Calculated properties

[PBEsol ΔSCF on r2SCAN+rVV10 geometries] amorphous SiO2 with 2.1 OSiMe3 and 2.1 OH per nm², C atom (in C2H4O2; bonded to 3 H and C) of reacted acetic acid (turned into C3H7O2 (with CH3 from the slab, on Si)), coverage 0.69 per nm² (remark: not checked against measurements; one small patch, and a learned potential made the glass; the surface is metastable, as it has a lower form; other products may be lower): C 1s core-electron binding energy shift (ΔCEBE) relative to C bound to 3 H and C in an isolated AcOH molecule = -1.90 eV